With r2SCAN meta-GGA, we obtain for the 30 In atoms in amorphous 5:1:6 indium-gallium-zinc oxide (quenched structure 6, no defects) (remark: not checked against measurements; a learned potential made the glass) a standard deviation of per-atom In 1s binding-energy shifts in the initial-state approximation of 0.29 eV, a most negative initial-state In 1s XPS chemical shift from the mean binding energy of -0.57 eV and a maximum initial-state In 1s binding-energy shift relative to the mean over these atoms of 0.62 eV.